Simulation summary

With HSE12s, we obtain for ordered Sc0.75Al0.25N (Pm-3m, No. 221) (+1.5% (001) biaxial strain) a calculated smallest direct gap of 1.597 eV.
With DFT-r2SCAN, we obtain for Ba3 O9 Sc4 (R-3, No. 148) a calculated band gap of 4.0 eV.